SrPbCu2O2S2 in P3m1 by mBEEF (remark: doubtful: it includes the strain energy of another functional's geometry) => enthalpy of formation -1.06 eV atom⁻¹
MgLuAlO4 (magnesium lutetium aluminum oxide) in Imma by PBEsol => enthalpy of formation -3.05 eV atom⁻¹
BaMgAsF in P4/nmm by PET-MAD-S 1.6+D3(BJ) (machine-learned potential) => enthalpy of formation -2.37 eV atom⁻¹
PbCd2SeS2 in Cm by MS1 => enthalpy of formation -0.50 eV atom⁻¹
HgSn3S2Te2 in Cm by HSE06 => enthalpy of formation -0.20 eV atom⁻¹
intermetallic Ta3VW4 in Cmmm by r2SCAN+D3(BJ)-ATM => enthalpy of formation -0.05 eV atom⁻¹
Sn3SeTe2 in Immm by LDA (remark: doubtful: it includes the strain energy of another functional's geometry) => enthalpy of formation -0.29 eV atom⁻¹
MgCu2SiTe3Se in Cm by LDA => enthalpy of formation -0.28 eV atom⁻¹